DFT results

* Si4O5N2 in the amorphous state, one HF molecule, at the bottleneck of one simulation cell, centered 1.86 Å from the nearest atom of the unperturbed glass, shortest guest–host contact H···O 1.43 Å: r²SCAN+rVV10 (remark: not checked against measurements; a learned potential made the glass; for the intact gas, which may also react with the glass; the gas reacts beyond the saddle) energy barrier for permeation from the gas phase to the highest saddle point on the most favourable path through the glass 0.22 eV, activation energy for diffusion, from the most stable site to the top of the easiest path through the glass 0.81 eV, ZPE correction to the permeation barrier 0.08 eV
* hydrogenated amorphous silicon carbide (a-SiC:H, 42 at.% H, Si40C44H60 cell), one N2 molecule, one cell's bottleneck, 9 Si/9 C ring, center 1.51 Å from nearest undisplaced glass atom, min. contact N–H 1.86 Å: rev-vdW-DF2 on r²SCAN+rVV10 geometries (remark: not checked against measurements; the glass is a bond-switching model; the top is approximate, as no saddle converged) energy barrier for permeation from the gas phase to the highest saddle point on the most favourable path through the glass 1.99 eV, activation energy for diffusion, from the most stable site to the top of the easiest path through the glass 2.32 eV
* reduced-density amorphous SiO2, one Ar atom, bottleneck geometry for a single cell: centre to nearest atom of the empty glass 2.87 Å, ring composition 10 Si and 10 O, shortest guest–glass separation Ar···O 2.97 Å: r²SCAN+rVV10 (remark: not checked against measurements; the glass is a bond-switching model; the top is approximate, as no saddle converged) energy barrier for permeation from the gas phase to the highest saddle point on the most favourable path through the glass -0.06 eV, activation energy for diffusion, from the most stable site to the top of the easiest path through the glass 0.17 eV, ZPE correction to the permeation barrier 0.01 eV
* a-Si:H supercell of composition H12Si108 (hydrogen atomic fraction 10%), one Ne atom: r²SCAN+rVV10 (remark: not checked against measurements; a learned potential made the glass; in some cells the top is approximate, as no saddle converged) 5-cell median of the bottleneck energy on the easiest permeation path through the glass, relative to the permeant in vacuum 2.09 eV, permeation barrier height ΔE‡ + ΔZPE (highest point of the easiest path through the glass minus the free gas, median of 5 cells) 2.13 eV, median percolation barrier for diffusion through 5 glass cells, each measured from its deepest site 1.93 eV, diffusion barrier height ΔE‡ + ΔZPE (highest point of the easiest path through the glass minus the lowest site, median of 5 cells) 1.96 eV
* organosilicate glass (SiCOH) with one methyl group to three Si (modelled as Si30C10O55H30), one Ne atom, at one cell's bottleneck, centred 2.05 Å from the nearest atom of the undisturbed glass, closest contact Ne to H 2.22 Å: r²SCAN+rVV10 (remark: not checked against measurements; the glass is a bond-switching model) energy barrier for permeation from the gas phase to the highest saddle point on the most favourable path through the glass -0.02 eV, activation energy for diffusion, from the most stable site to the top of the easiest path through the glass 0.12 eV, ZPE correction to the permeation barrier 0.01 eV
* Si32C16O48H32 supercell representing OSG (SiCOH) with one CH2 bridge per three oxygen bridges, one Ar atom, at the diffusion bottleneck of one supercell, ring containing 11 Si, 3 C and 8 O, centred 0.89 Å from the nearest atom of the undistorted network, closest approach Ar···H 2.37 Å: rev-vdW-DF2 on r²SCAN+rVV10 geometries (remark: not checked against measurements; the glass is a bond-switching model) energy barrier for permeation from the gas phase to the highest saddle point on the most favourable path through the glass 1.18 eV, activation energy for diffusion, from the most stable site to the top of the easiest path through the glass 1.41 eV
* HfAl2O5 in the amorphous state, one H2O molecule, at the bottleneck of one simulation cell, centered 1.73 Å from the nearest atom of the unperturbed glass, shortest guest–host contact H···O 1.30 Å: r²SCAN on r²SCAN+rVV10 geometries (remark: not checked against measurements; a learned potential made the glass; for the intact gas, which may also react with the glass) energy barrier for permeation from the gas phase to the highest saddle point on the most favourable path through the glass 1.57 eV
* a-SiCN:H with 39 at.% H (modeled as Si36N22C28H54), one CH4 molecule: r²SCAN on r²SCAN+rVV10 geometries (remark: not checked against measurements; the glass is a bond-switching model; in some cells one of the path's saddles is unconfirmed, so the barrier may be too low) 5-cell median of the bottleneck energy on the easiest permeation path through the glass, relative to the permeant in vacuum 0.96 eV, median percolation barrier for diffusion through 5 glass cells, each measured from its deepest site 0.91 eV
* P2O5-SiO2 glass with an atomic ratio Si:P of 8:1 (model composition Si32P4O74), one CO molecule: r²SCAN on r²SCAN+rVV10 geometries (remark: not checked against measurements; the glass is a bond-switching model; in some cells what the saddle joins is unconfirmed, or the top is approximate, as no saddle converged) 5-cell median of the bottleneck energy on the easiest permeation path through the glass, relative to the permeant in vacuum 0.98 eV, median percolation barrier for diffusion through 5 glass cells, each measured from its deepest site 1.09 eV
* amorphous Al3O3N, one He atom, at one cell's bottleneck, in a ring of 5 Al, 1 N and 4 O atoms, centred 1.67 Å from the nearest atom of the undisturbed glass, closest contact He to O 1.93 Å: PBE0-D3(BJ) on r²SCAN+rVV10 geometries (remark: not checked against measurements; a learned potential made the glass) energy barrier for permeation from the gas phase to the highest saddle point on the most favourable path through the glass 1.87 eV, activation energy for diffusion, from the most stable site to the top of the easiest path through the glass 1.54 eV
* MgSiO3 in the amorphous state, one H2 molecule, one amorphous cell, at its Mg4Si1O5 ring bottleneck, nearest atom 1.81 Å from the center in the gas-free matrix, minimum penetrant–matrix distance H–O 1.87 Å: r²SCAN on r²SCAN+rVV10 geometries (remark: not checked against measurements; a learned potential made the glass; bonds of the glass change; counted from a lower form of the glass) energy barrier for permeation from the gas phase to the highest saddle point on the most favourable path through the glass 1.04 eV, activation energy for diffusion, from the most stable site to the top of the easiest path through the glass 1.08 eV
* organosilicate glass (SiCOH) with two methyl groups to three Si (modelled as Si27C18O45H54), one HF molecule, at one cell's bottleneck, centred 2.19 Å from the nearest atom of the undisturbed glass, closest contact H to H 1.87 Å: PBE0-D3(BJ) on r²SCAN+rVV10 geometries (remark: not checked against measurements; the glass is a bond-switching model; a lower path may be missing) energy barrier for permeation from the gas phase to the highest saddle point on the most favourable path through the glass -0.16 eV, activation energy for diffusion, from the most stable site to the top of the easiest path through the glass 0.33 eV
* amorphous Si52N56H16 (a model of Si-rich SiN:H at 13 at.% H concentration), one H2O molecule, bottleneck aperture in one simulation box, ringed by 8 Si and 6 N atoms, centered 1.73 Å from the closest atom of the empty glass, 1.19 Å H-to-H closest contact: r²SCAN on r²SCAN+rVV10 geometries (remark: not checked against measurements; the glass is a bond-switching model; for the intact gas, which may also react with the glass) energy barrier for permeation from the gas phase to the highest saddle point on the most favourable path through the glass 4.43 eV, activation energy for diffusion, from the most stable site to the top of the easiest path through the glass 4.82 eV
* amorphous SiO2 network averaging 1/6 OH group per Si atom (model stoichiometry Si36O75H6), one CH4 molecule: PBE0-D3(BJ) on r²SCAN+rVV10 geometries (remark: not checked against measurements; the glass is a bond-switching model; in some cells counted from a lower form of the glass, or a lower path may be missing) 5-cell median of the bottleneck energy on the easiest permeation path through the glass, relative to the permeant in vacuum 0.90 eV, median percolation barrier for diffusion through 5 glass cells, each measured from its deepest site 1.16 eV
* HfO2 in the amorphous state, one Kr atom, at the bottleneck of one simulation cell, centered 1.18 Å from the nearest atom of the unperturbed glass, shortest guest–host contact Kr···O 2.43 Å: r²SCAN+rVV10 (remark: not checked against measurements; a learned potential made the glass; bonds of the glass change; the gas only turns or shifts at the saddle; the barrier is only a lower bound for its path; a lower path may be missing) energy barrier for permeation from the gas phase to the highest saddle point on the most favourable path through the glass 7.33 eV, activation energy for diffusion, from the most stable site to the top of the easiest path through the glass 5.07 eV, ZPE correction to the permeation barrier 0.03 eV
* amorphous silicon oxyfluoride (SiOF) whose F atomic fraction is 7% (represented by Si36F8O68), one triplet O2 molecule, at the bottleneck of one simulation cell, in a ring of 11 Si and 11 O, centered 2.22 Å from the nearest atom of the unperturbed glass, shortest O–O contact 2.60 Å: r²SCAN on r²SCAN+rVV10 geometries (remark: not checked against measurements; the glass is a bond-switching model; the search can miss sites where the gas takes an electron or reacts) energy barrier for permeation from the gas phase to the highest saddle point on the most favourable path through the glass 0.52 eV, activation energy for diffusion, from the most stable site to the top of the easiest path through the glass 0.62 eV
* Si2N2O in the amorphous state, one H2O molecule, at the bottleneck of one simulation cell, centered 1.94 Å from the nearest atom of the unperturbed glass, shortest guest–host contact H···O 1.62 Å: r²SCAN on r²SCAN+rVV10 geometries (remark: not checked against measurements; a learned potential made the glass; for the intact gas, which may also react with the glass; the gas reacts beyond the saddle) energy barrier for permeation from the gas phase to the highest saddle point on the most favourable path through the glass 2.57 eV, activation energy for diffusion, from the most stable site to the top of the easiest path through the glass 3.04 eV
* hydrogenated amorphous carbon with 36 atomic percent hydrogen (simulated as C96H54), one H2 molecule, one cell's permeation bottleneck, inside a ring of 21 C, center 1.46 Å from the nearest original glass atom position, tightest contact 1.82 Å from H to H: rev-vdW-DF2 on r²SCAN+rVV10 geometries (remark: the same calculation in r2SCAN+rVV10 missed its lab check on average over such films; the glass is a bond-switching model) energy barrier for permeation from the gas phase to the highest saddle point on the most favourable path through the glass 0.66 eV, activation energy for diffusion, from the most stable site to the top of the easiest path through the glass 0.85 eV
* Ga2O3 in the amorphous state, one H2 molecule: PBE0-D3(BJ) on r²SCAN+rVV10 geometries (remark: not checked against measurements; a learned potential made the glass; for the intact gas, which may also react with the glass) 5-cell median of the bottleneck energy on the easiest permeation path through the glass, relative to the permeant in vacuum 1.66 eV
* Al2SiO5 in the amorphous state, one triplet O2 molecule, site: one cell's bottleneck, ring: 3 Al, 3 Si, 6 O, center to nearest atom of undisturbed glass: 1.58 Å, shortest contact: O–O 2.38 Å: PBE0-D3(BJ) on r²SCAN+rVV10 geometries (remark: not checked against measurements; a learned potential made the glass; bonds of the glass change; the search can miss sites where the gas takes an electron or reacts) energy barrier for permeation from the gas phase to the highest saddle point on the most favourable path through the glass 1.98 eV, activation energy for diffusion, from the most stable site to the top of the easiest path through the glass 2.15 eV
* HfSiO4 in the amorphous state, one H2 molecule, one amorphous cell, at its Hf4Si2O6 ring bottleneck, nearest atom 2 Å from the center in the gas-free matrix, minimum penetrant–matrix distance H–O 2.10 Å: PBE0-D3(BJ) on r²SCAN+rVV10 geometries (remark: not checked against measurements; a learned potential made the glass) energy barrier for permeation from the gas phase to the highest saddle point on the most favourable path through the glass 0.40 eV, activation energy for diffusion, from the most stable site to the top of the easiest path through the glass 0.62 eV
* amorphous silicon oxycarbide with 9% C and no H (modelled as Si42C10O64), one triplet O2 molecule, at one cell's bottleneck, in a ring of 6 Si, 1 C and 5 O atoms, centred 1.7 Å from the nearest atom of the undisturbed glass, closest contact O to O 2.31 Å: rev-vdW-DF2 on r²SCAN+rVV10 geometries (remark: not checked against measurements; the glass is a bond-switching model; the search can miss sites where the gas takes an electron or reacts) energy barrier for permeation from the gas phase to the highest saddle point on the most favourable path through the glass 2.25 eV, activation energy for diffusion, from the most stable site to the top of the easiest path through the glass 2.51 eV
* borophosphosilicate glass (BPSG) with 3 B and 2 P atoms per 14 Si atoms (Si28B6P4O75 cell), one NH3 molecule, at the diffusion bottleneck of one supercell, ring containing 7 Si, 1 B, 1 P and 9 O, centred 2.09 Å from the nearest atom of the undistorted network, closest approach H···O 2.24 Å: rev-vdW-DF2 on r²SCAN+rVV10 geometries (remark: not checked against measurements; the glass is a bond-switching model; a lower path may be missing) energy barrier for permeation from the gas phase to the highest saddle point on the most favourable path through the glass 0.44 eV, activation energy for diffusion, from the most stable site to the top of the easiest path through the glass 1.47 eV
* AlN in the amorphous state, one H2 molecule: PBE0-D3(BJ) on r²SCAN+rVV10 geometries (remark: not checked against measurements; a learned potential made the glass; for the intact gas, which may also react with the glass; may be too low, as a cell with no path isn't counted) 4-cell median of the bottleneck energy on the easiest permeation path through the glass, relative to the permeant in vacuum 3.95 eV, median percolation barrier for diffusion through 4 glass cells, each measured from its deepest site 3.73 eV